hydroxylated wz-ZnO(0001) slab with a bridging OH surface density of 5.6 nm⁻², reaction O-H* + Ru(EtCp)2 → O-Ru(EtCp)* + EtCpH (Ru(EtCp)2 = bis(ethylcyclopentadienyl)ruthenium) at a full inhibitor layer of aniline (bound by aniline + OH* → C6H6N* + H2O; 4.9 per nm²), less one molecule per cell,, cell footprint 1.44 nm², gas pressure set to 10 Pa by transition-state theory on HSE06-D3(BJ)//r²SCAN+rVV10 (remark: not checked against measurements; from a constrained structure, not a true saddle; the polar slab has an unscreened field; with estimated vibrations) → activation energy for reaction out of the adsorbed state from the Arrhenius equation at 250 °C 6.19 eV, common logarithm of the forward reaction rate coefficient (per second, from the adsorbed state) at 250 °C -46.7, log10 of the reaction probability per surface collision at 250 °C -58.7
Ge(100)-(2×1):H with one H per dimer atom, reaction PH2(tBu) → PH(tBu)* + H* (PH2(tBu) = (tert-butyl)phosphine), cell footprint 1.28 nm², gas pressure set to 10 Pa by transition-state theory on optB88-vdW//r²SCAN+rVV10 (remark: r2SCAN+rVV10 missed its lab check on sticking probabilities) → activation energy for reaction out of the adsorbed state from the Arrhenius equation at 250 °C 0.92 eV, common logarithm of the forward reaction rate coefficient (per second, from the adsorbed state) at 250 °C 3.1, log k_b (base 10, backward reaction, s⁻¹) at 250 °C 3.9, log10 of the forward rate per site in s⁻¹ at 250 °C, ignoring the reverse reaction -5.6
(-111) facet of monoclinic HfO₂ bearing 2.3 terminal and 6.9 bridging chlorine atoms per square nanometer, reaction Ru(tmm)(CO)3 → Ru(tmm)(CO)2* + CO (Ru(tmm)(CO)3 = tricarbonyl(trimethylenemethane)ruthenium), cell footprint 1.31 nm², gas pressure set to 10 Pa by transition-state theory on HSE06-D3(BJ)//r²SCAN+rVV10 (remark: r2SCAN+rVV10 missed its lab check on sticking probabilities; includes the strain of a crowded layer) → activation energy for reaction out of the adsorbed state from the Arrhenius equation at 250 °C 1.94 eV, common logarithm of the forward reaction rate coefficient (per second, from the adsorbed state) at 250 °C -4.6, log k_b (base 10, backward reaction, s⁻¹) at 250 °C 5.7, log10 of the reaction probability per surface collision at 250 °C -16.7
clean TiN(100), reaction RuO4 → RuO3* + O* at a full inhibitor layer of 1-octanethiol (bound by OctSH → C8H17S* + ½ H2; 5.6 per nm²), less one molecule per cell,, cell footprint 1.78 nm², gas pressure set to 10 Pa by transition-state theory on optB88-vdW//r²SCAN+rVV10 (remark: not checked against measurements; from a constrained structure, not a true saddle; the reference layer relaxed to a lower form; with estimated vibrations) → activation energy for reaction out of the adsorbed state from the Arrhenius equation at 250 °C 1.13 eV, common logarithm of the forward reaction rate coefficient (per second, from the adsorbed state) at 250 °C 2.3, log k_b (base 10, backward reaction, s⁻¹) at 250 °C 8.9, log10 of the forward rate per site in s⁻¹ at 250 °C, ignoring the reverse reaction 2.3